First-principles data

We ran DFT-r2SCAN on RhIn2 (#140) (remark: doubtful: it includes the strain energy of another functional's geometry) and found that its E_f is -0.40 eV atom⁻¹. We ran DFT-PBEsol on Pt4Cu3AgBi8 (#164) and found that its E_f is -0.13 eV atom⁻¹.